Simulation summary

NiCoMn2O6 (R3, no. 146) was studied in r2SCAN+U, where its shear modulus equals 97 GPa and its Young's modulus equals 251 GPa.
The (021) surface of Re2RhB (Cmcm, no. 63) was studied in r²SCAN, where its work function equals 5.0 eV.
Within r2SCAN+rVV10, K3SbTe3 (P213) is found to have a net magnetic moment of 0.0 μB per atom.
Within r2SCAN+rVV10, SrSe3 (P4/n, no. 85) is found to have a volume of 26 Å³ per atom.